LDA gives CuGaTi2Se6 (space group No. 123) (remark: doubtful: it includes the strain energy of another functional's geometry) a heat of formation of -0.2 eV atom⁻¹.

PET-MAD-S 1.6+D3(BJ) (machine-learned potential) predicts that YScN2 (space group No. 12) (+2% equibiaxial strain in (001)) has an energy relative to the unstrained structure of 11.91 meV/atom and a mean in-plane normal stress in the tension-positive convention of 7.078 GPa.

PBEsol gives InGaPSb (space group Pmm2) a mean atomic volume of 27 Å³/atom.

PBE predicts that D022 TiAl3 (space group No. 139) (under 6 GPa) has a D(E) averaged from about 0.2 eV below to about 0.2 eV above EF of 0.413 states/eV per atom and an average band velocity magnitude at EF of 4.750 10⁵ m/s.

PET-OMAD-S (machine-learned potential) predicts that TaNbN2 (space group P-3m1) has a second-order elastic constant C44 of 201.3 GPa, a Voigt-Reuss-Hill Poisson ratio ν_VRH of 0.254, a longitudinal sound velocity vl (polycrystalline) of 6.733 km/s, an aggregate shear-wave velocity VS of 3.869 km/s and a θD^el of 585.3 K.

PBE predicts that a sheet of SnPbTe2 has a calculated Eg of 0.9 eV.

PBEsol gives thiogallate-type CdAl2S4 (under 4 GPa) a lowest optical-branch frequency at the BZ center (negative for an imaginary mode) of 88.74 cm⁻¹, an average high-frequency dielectric constant of 5.641, a mean long-wavelength refractive index of 2.375 and a signed birefringence (nε − nω) of -0.028.

r2SCAN gives cubic LiWO3 (space group No. 221) a mean atomic volume of 12 Å³/atom.